{"compound": "Hf3ZrSi4Se4", "space_group": "I4mm", "method": "PBEsol", "mixing energy relative to ZrSiSe and HfSiSe in the P4/nmm structure [meV/atom]": 0.152}